Computed values

Formula & Symmetry & System & Functional & Remark & Result \\
\hline
β-Ga$_2$O$_3$ & No. 12 & $\mathrm{Be_{Ga}}$–$\mathrm{F_{O}}$ complex, q = 0, sites: Ga (4 O at 1.84–1.87 Å) and O (3 Ga at 1.84–1.94 Å) & r2SCAN meta-GGA & - & net Bader charge of one oxygen atom located 3.7 Å from the centre of the defect -1.30 e; q$_{Bader}$(O) averaged over 2 atoms 3.8 Å from the defect center -1.31 e \\
WSi$_2$ & No. 139 & $\mathrm{Si_{i}}$ & r2SCAN meta-GGA & this method missed its lab check on diffusion in compounds & migration barrier in the basal plane 0.41 eV; migration barrier along c 2.53 eV \\
amorphous In-Ga-Zn oxide (In:Ga:Zn = 2:1:3) & - & O atom (of a hydroxyl; neighbours Zn at 1.98 Å (which has 4 O), Zn at 2.00 Å (4 O), Zn at 2.09 Å (4 O); H at 1.022 Å; 1.02 Å from the defect) at interstitial H (charge +1; as a hydroxyl; nearest metals Zn at 2.3 Å, Zn at 2.3 Å, Zn at 2.7 Å, Zn at 2.7 Å and Ga at 2.8 Å), 1 eV broadening, energy scale calibrated to ZnO's measured peak & LAK with a full core hole on r2SCAN geometries & such values missed their lab check; a learned potential made the glass & photon energy at which the O K-edge absorption cross section first reaches 0.25 Mb 533.27 eV; spectral centroid E$_c$ of the oxygen K-edge absorption in the range 528 to 548 eV 539.86 eV; X-ray absorption peak energy E$_p$ (O K edge, 1st of 2 peaks) 536.4 eV; O K-edge photoabsorption peak location (no. 2 of 2) 540.9 eV \\
extra O atom at an interstitial site near the amorphous Al$_2$O$_3$/amorphous InGaZnO$_4$ interface & - & in a-InGaZnO$_4$, 6.0 Å from interface 2, bonded to 2 O when q = +2 and to 1 Ga + 3 In + 1 Zn when q = -2 & HSE06 hybrid DFT & one site in one model; a metastable level; includes a wider rearrangement of the stack; not converged with the cell's size; this method missed its lab check & E$_t$ − E$_v$ (-1/-2), a-Al$_2$O$_3$ 1.19 eV; E$_{CBM}$(a-Al$_2$O$_3$) − ε(-1/-2) 4.25 eV \\
α-cristobalite SiO$_2$(101) slab with 4.9 single Si–OH groups per square nanometer of surface & - & reaction Zn-O-H* + GaMe3 → Zn-O-GaMe2* + CH4 (next cycle's ligand exchange; following O-H* + ZnMe2 → O-ZnMe* + CH4 and then O-ZnMe* + H2O → O-Zn(OH)* + CH4; the grafted Zn is bonded to one O and one OH of the surface), periodic cell with a 1.63 nm² cross section & transition-state theory on RPBE//r2SCAN+rVV10 & r2SCAN+rVV10 missed its lab check on barriers; a higher saddle may lie on the way; a lower path may exist & log10 reaction rate (s⁻¹ per free site, from the gas, 1 Torr, 100 °C) -11.3; log10 reaction rate (s⁻¹ per free site, from the gas, 1 Torr, 200 °C) -8.8; log10 reaction rate (s⁻¹ per free site, from the gas, 1 Torr, 300 °C) -7.2; log10 reaction rate (s⁻¹ per free site, from the gas, 1 Torr, 400 °C) -6.1; decadic logarithm of the unimolecular rate constant (s⁻¹) for reaction of the adsorbed complex at 100 °C -0.7; decadic logarithm of the unimolecular rate constant (s⁻¹) for reaction of the adsorbed complex at 200 °C 2.1 \\
bond scission in HCOOH* to give HCO* and OH* on Mo(321) with a pre-existing CO adlayer of density 9.0 nm⁻² & - & simulation cell of 1.11 nm² in the surface plane & harmonic transition-state theory on RPBE//rev-vdW-DF2 & the surface itself rearranges; the layer has a lower arrangement that the search missed; the barrier may be too high, as the path starts above the reactants' lowest state; the layer rearranges into a higher form than its reference, and a lower one may exist; the search may have missed a lower arrangement of the layer & log10(k$_f$/s⁻¹) at 200 °C 9.6; log10(k$_f$/s⁻¹) at 300 °C 10.1; log10(k$_f$/s⁻¹) at 400 °C 10.4 \\
hydroxylated HfO$_2$(001) of the monoclinic phase, with 7.6 bridging OH groups per nm² & - & reaction O-H* + O-Zr(NMe2)3* → (O)2Zr(NMe2)2* + HNMe2 (later ligand exchange; following O-H* + Zr(NMe2)4 → O-Zr(NMe2)3* + HNMe2; the grafted Zr is bonded to two O and one OH of the surface), periodic cell with a 1.06 nm² cross section & HSE06-D3(BJ)//r2SCAN+rVV10 & r2SCAN+rVV10 missed its lab check on barriers & reaction barrier 0.47 eV; E(TS) − E(adsorbed products) 1.23 eV; effective activation barrier E$_{eff}$ (maximum height of any state above any preceding state, desorption included) 1.21 eV \\
amorphous phase of In-Ga-Zn-O with 2:1:2 cation stoichiometry & - & O atom (bonded to 2 In and 1 Zn; 2.85 Å from the defect) at an O vacancy holding one H (charge -1; as H on metal; the missing O was bonded to 3 In and 1 Zn; nearest metals In at 1.8 Å, In at 2.2 Å, Zn at 2.2 Å, In at 2.3 Å and Zn at 3.7 Å) & LAK on r2SCAN geometries & such values missed their lab check; a learned potential made the glass; it may ionize in a larger cell; metals trap two of the electrons, and in HSE06 such forms are almost never as stable as charge +1 & C_Q (e²qQ/h) of ¹⁷O 5.46 MHz \\
reaction Ru(C6H6)(chd)* → Ru(chd)* + C6H6* on Al-terminated RuAl(100) precovered with 1.2 chd per nm² & - & 1.61 nm² cell, chd: 1,3-cyclohexadiene & harmonic transition-state theory on rev-vdW-DF2 & this method missed its lab check on clean surfaces' barriers; DFT didn't follow the whole path; may be too fast, as any rise to the separated fragments isn't counted & log10(k$_f$/s⁻¹) at 200 °C -2.2; log10(k$_f$/s⁻¹) at 300 °C 0.2; log10(k$_f$/s⁻¹) at 400 °C 1.9; log₁₀ of the reaction probability per gas-surface collision at 300 °C, without blocking by the layer -10.6 \\
CH3C(CH2)CH3 adsorbed on Si-terminated Mo3Si(110) precovered with 14.8 Si per nm² & - & 1.35 nm² cell & rev-vdW-DF2 & the surface itself rearranges; the layer rearranges into a higher form than its reference, and a lower one may exist; an adsorbed state may be short-lived; the layer has a lower arrangement that the search missed & Bader charge on the adsorbate (net) -1.15 e; adsorption-induced work function shift Δφ -0.42 eV; maximum harmonic vibrational wavenumber of the adsorbate 2997 1/cm \\
amorphous phase of In-Ga-Zn-O with 1:3:2 cation stoichiometry & - & O atom (neighbours Zn at 1.89 Å (which has 4 O), Ga at 1.90 Å (5 O), Ga at 1.99 Å (3 O); 3.13 Å from the defect) at an O vacancy holding one H (charge -1; as H on metal; the missing O was bonded to 2 Ga and 1 Zn; nearest metals Ga at 1.5 Å, Ga at 1.6 Å, Zn at 2.0 Å, Ga at 3.5 Å and Zn at 3.5 Å) & r2SCAN meta-GGA & such values missed their lab check; a learned potential made the glass; metals trap two of the electrons, and in HSE06 such forms are almost never as stable as charge +1 & C_Q (e²qQ/h) of ¹⁷O 4.48 MHz; electric-field-gradient (EFG) asymmetry η 0.64 \\
Ir_i in amorphous Ta$_2$O$_5$ & - & net charge +3, mean of the cells & r2SCAN meta-GGA & not checked against measurements; a learned potential made the glass; may be too low, as a lower state was found & migration energy barrier to a distance of 10 Å, referenced to the lowest site 2.73 eV \\
wurtzite AlN & No. 186 & $\mathrm{Ge_{Al}}$–$\mathrm{S_{N}}$ complex, energetically preferred configuration in each charge state & HSE06 hybrid DFT & not checked against measurements & hydrostatic strain-induced shift in formation energy for charge state q = 0 at ΔV/V = -1.5% 351 meV; hydrostatic strain-induced shift in formation energy for charge state q = 0 at ΔV/V = +1.5% -345 meV; formation energy at -2% (001) biaxial strain relative to the unstrained crystal, q = 0 534 meV; formation energy at +2% (001) biaxial strain relative to the unstrained crystal, q = 0 -560 meV; change in defect formation energy at -1% strain under uniaxial stress along [100] for charge state 0, most favorable orientation 93 meV; change in defect formation energy at +1% strain under uniaxial stress along [100] for charge state 0, most favorable orientation -107 meV \\
first transition state in aqueous cleavage of the Si-C bond of Si(OH)$_3$-CH$_3$ (cluster model of a low-k organosilicate) by OH⁻ & - & 2 further explicit waters, etchant at 1 mol/L, associative path; at this point: Si-O forms & ωB97M-V/SMD//B3LYP-D4 & - & Wiberg bond order between the central Si and the leaving C 0.77; partial charge on the central Si from IAO population analysis 1.79 e; leaving C atom charge (IAO) -0.93 e; bond order (Wiberg) of the nascent Si–O bond 0.23 \\
bare Ru(0001) & - & band of the symmetric Ru-C stretch of CH bonded to two C and Ru (mixed with the skeletal bend at CH bonded to two C and Ru; one mode per cell) at the reacting site before the step C5H5* → C5H4* + H* (earlier: Cp is adsorbed alone), 1.0 nm² cell & r2SCAN+rVV10 & such values missed their lab check in r2SCAN+rVV10 & band position (harmonic approximation) 309 1/cm; harmonic wavenumber after deuteration (H → D) 304 1/cm \\
a Si vacancy near the interface of SiO2 on relaxed Si0.25Ge0.75(001) & - & 2.4 Å into the Si0.25Ge0.75 from interface 1, at a site bonded to 2 Ge + 2 Si & HSE06 hybrid DFT & one site in one model; shallow levels aren't counted; the defect moves or rebonds away from this site; includes a wider rearrangement of the stack; its rebonding leaves an atom further out short of a bond & lowest-energy charge state with the Fermi level at the Si$_{0.25}$Ge$_{0.75}$ valence band edge 0.00 e; q(E$_F$ = E$_{CBM}$), Si$_{0.25}$Ge$_{0.75}$ -3 e \\
hydroxylated rutile SnO$_2$(110) with 4.7 terminal and 4.7 bridging OH per nm² & - & surface O atom (bonded to Sn, and to Si of the adsorbate; accepting an H bond from O; level with the adsorbate-free surface's top heavy atom) beside the adsorbed product of the step O-H* + Si2Cl6 → O-Si(SiCl3)Cl2* + HCl (SiCl3 = trichlorosilyl), at a coverage of 0.78/nm² & PBEsol ΔSCF on r2SCAN+rVV10 geometries & its lab check passed, but had no case like this; the product may have lower forms & O 1s core-level binding energy (CLBE, from the surface's pre-adsorption vacuum level, aligned to one measured peak) 536.24 eV; XPS chemical shift of O 1s from the substrate component 0.30 eV \\
polar o-phase (Pca21) Hf$_{0.5}$Zr$_{0.5}$O$_2$ (111) layer between two grounded Rh (111) contacts & - & 6 cation planes thick, ordered alloy, fcc Rh strained to fit the film, abrupt single-domain model, polarization counted from cubic fluorite, with 1 O removed for each outermost cation at its top interface, at the top electrode & PBEsol with a finer k-mesh on r2SCAN+rVV10 geometries & the same calculation in r2SCAN+rVV10 missed its lab check; includes any change in the interface's bonding & n-type Schottky barrier for P away from the electrode relative to P toward it 0.26 eV \\
Ge dangling bond (backed by three O) with added OH near the interface of nitrided GeO2 on Ge(001) & - & 5.1 Å deep in a-GeO$_2$, measured from interface 1 & HSE06 hybrid DFT & one site in one model & net spin moment, q = 0 0.00 Bohr magnetons \\
Pb2ZrTiO6 & R3m & Be on Ti's site & DD-RSH-CAM & - & (0/2-) CTL above the VBM 0.80 eV; (0/2-) CTL below the CBM 3.61 eV \\
a Si vacancy near the interface of HfSiO4 on Si(001) & - & 8.6 Å into the Si from interface 1, the upper (001) face of Si against HfSiO4, at a site bonded to 4 Si & HSE06 hybrid DFT & one site in one model; the defect moves or rebonds away from this site; not converged with the cell's size; this method missed its lab check & thermodynamic transition level ε(0/-1) relative to the Si valence band maximum 0.65 eV; trap depth below the Si conduction band, 0/-1 transition 0.48 eV; E$_t$ − E$_v$ (0/-1), a-HfSiO$_4$ 3.49 eV; E$_{CBM}$(a-HfSiO$_4$) − ε(0/-1) 2.41 eV; thermodynamic transition level ε(-1/-2) relative to the Si valence band maximum 1.02 eV; trap depth below the Si conduction band, -1/-2 transition 0.11 eV \\
free-standing SnO$_2$(110) thin film (rutile, P42/mnm, 6 cation layers) & - & p(2×1), clean surfaces, 1 Ti on Sn sites per 43 Å², dopants in the central layers & PBEsol on r2SCAN+rVV10 geometries & not checked against measurements & solution energy (taking up rutile TiO2 and giving off rutile SnO2) 0.324 eV per Ti; absolute change in vacuum-level offset upon doping 0.11 eV \\
amorphous InGaZnO4 of low density (5.24 g/cm³) & - & In atom (neighbours O at 2.01, 2.05, 2.18 and 2.28 Å; nearest metal Ga at 2.94 Å; 5.08 Å from the defect) at an O vacancy holding one H (charge 0; as H on metal; the missing O was bonded to 2 Ga and 1 Zn; nearest metals Ga at 1.7 Å, Zn at 2.0 Å, Ga at 2.3 Å, Zn at 3.0 Å and Zn at 3.4 Å) & r2SCAN meta-GGA & a learned potential made the glass; it may ionize in a larger cell; this form is never the stable one in HSE06 & s-like net spin within the atom's PAW radius 0.049 electrons; spin-up minus spin-down p occupancy of the atom's PAW sphere 0.051 electrons; n$_d$↑ − n$_d$↓ in the atom's PAW sphere 0.019 electrons \\
amorphous In-Ga-Zn oxide (In:Ga:Zn = 2:1:1) & - & O atom (bonded to 3 In and 1 Ga at 2.05 to 2.23 Å), defect-free, quenched sample 8 & r2SCAN with semicore states & such values missed their lab check; a learned potential made the glass & C_Q (e²qQ/h) of ¹⁷O 3.06 MHz \\
gas-phase dissociative ionization e⁻ + AsCl2(SMe) → AsCl2 + SMe⁺ (rearranged) + 2 e⁻ & - & - & r2SCAN-D4//ωB97X-D3(BJ) & not checked against measurements & thermochemical threshold at 0 K 10.40 eV \\
reaction SiH4* → SiH3* + H* on Si-terminated PtSi(011) (axes b < a < c) precovered with 3.8 CH2CHCH2 per nm² & - & simulation cell of 1.58 nm² in the surface plane & optB88-vdW//rev-vdW-DF2 & not checked against measurements & surface reaction energy ΔE, each adsorbate in its own cell -0.71 eV \\
c-Si & - & $\mathrm{Al_{Si}}$–$\mathrm{O_{i}}$ complex, total spin moment of 1 μB in the 0 charge state and 0 μB in the -1 charge state & DD-r2SCAN & one charge is never the lowest (negative U); from an extrapolated curve; such values missed their lab check & Franck–Condon energy E$_{FC}$ in final charge state 0, from the ground-state geometry of initial charge state -1 0.15 eV; Huang–Rhys factor on the q = 0 potential energy surface, starting from the q = -1 structure 6.6 \\
corundum (Al$_2$O$_3$) & - & $\mathrm{Ca_{Al}}$–$\mathrm{Cl_{O}}$ complex, charge +1, spin 1/2, about C1 symmetry, nucleus: Al with 6 O at 1.78 to 2.22 Å, 2.22 Å from the atom with the most spin & HSE06 hybrid DFT & the isotropic part lacks core polarization & ²⁷Al isotropic hyperfine coupling constant -22.2 MHz; b(²⁷Al) = (A$_∥$ − A$_{iso}$)/2 0.45 MHz \\
gas-phase reaction SiH$_3$N(CH$_3$)$_2$ + CH$_3$CH$_2$OH → SiH$_3$OCH$_2$CH$_3$ + HN(CH$_3$)$_2$ & - & - & ωB97X-D3(BJ) & - & ΔS‡ (298 K, 1 bar, singlet path, vs. separated reactants) -181.3 J/(mol K); ZPVE term in the enthalpy barrier for the singlet channel with respect to infinitely separated reactants -1.7 kJ mol⁻¹ \\
insertion reaction SiH(CH$_3$)$_3$ + SiCl$_2$ → CH$_3$Si(CH$_3$)$_2$SiHCl$_2$ in the gas phase & - & - & ωB97X-D3(BJ) & - & ΔS‡ (298 K, 1 bar, singlet path, vs. separated reactants) -164.3 J/(mol K); ZPVE term in the enthalpy barrier for the singlet channel with respect to infinitely separated reactants 2.5 kJ mol⁻¹ \\
near-interface H-decorated C_Si defect in the polar-face SiO$_2$/4H-SiC stack & - & 6.4 Å into the 4H-SiC from its (000-1) carbon-face interface with SiO$_2$ (interface 2) & r2SCAN meta-GGA & one site in one model; not checked against measurements & binding energy relative to an isolated H atom with the Fermi level at the conduction band minimum of 4H-SiC (positive = bound) 2.06 eV \\
adsorbate-free In$_2$O$_3$(111) in the bixbyite structure & - & C atom (in CHO2; bonded to H and 2 O) of reacted HCOOH (split into CHO2 (on In) and H (on O)), at a coverage of 0.56/nm² & PBEsol ΔSCF on r2SCAN+rVV10 geometries & other products may be lower; less sure, as electrons probably drifted into a level that the hole pulls down & C 1s core-level binding energy (CLBE, from the surface's pre-adsorption vacuum level, aligned to one measured peak) 293.69 eV \\